Calculations on a N-for-O substitution (N_O) in bixbyite In2O3 (μ_tot(q = 0) = 1 μB, μ_tot(q = -1) = 0 μB) with HISS (remark: the host also self-traps holes; such values missed their lab check) yield a classical (Franck-Condon) emission energy for radiative hole capture at charge -1 of 1.41 eV.
With r2SCAN+rVV10 on r2SCAN geometries, we obtain for molybdenum interstitial in amorphous ZrO2 (εF = Eg/2, referenced to the VBM) (remark: not checked against measurements; a learned potential made the glass) an equilibrium charge state of 4 e.
With DD-PBE0 on HSE06 geometries, we obtain for a Nb-for-Hf substitution complexed with a N interstitial (Nb_Hf–N_i) in monoclinic HfO2 (charge +1, spin 1/2, about C1 symmetry, nucleus: O with 1 Nb at 1.98 Å and 2 Hf at 2.10 to 2.14 Å, 2.9 Å from the atom with the most spin) (remark: this charge is never the stable one) a ¹⁷O hyperfine coupling (Axx + Ayy + Azz)/3 of -3.91 MHz, an anisotropic part b of the ¹⁷O hyperfine interaction (A∥ = a_iso + 2b) of -2.63 MHz and a spin-up minus spin-down electron count in the atom's Voronoi cell of 0.011 electrons.
Calculations on a Ga-for-Zn substitution complexed with a vacant Zn site (Ga_Zn–Vac_Zn) in wurtzite OZn (μ_tot(q = 0) = 1 μB, μ_tot(q = -1) = 0 μB) with HSE06 hybrid DFT (remark: such energies were too low in their lab check) yield an Eem for electron capture at q = 0 (vertical, if radiative) of 0.88 eV, a vertical absorption energy for exciting an electron from the defect at charge -1 to the conduction band of 2.29 eV, a classical (Franck-Condon) emission energy for radiative hole capture at charge -1 of 0.25 eV and a vertical photoionization energy for hole emission from charge state 0 of 1.67 eV.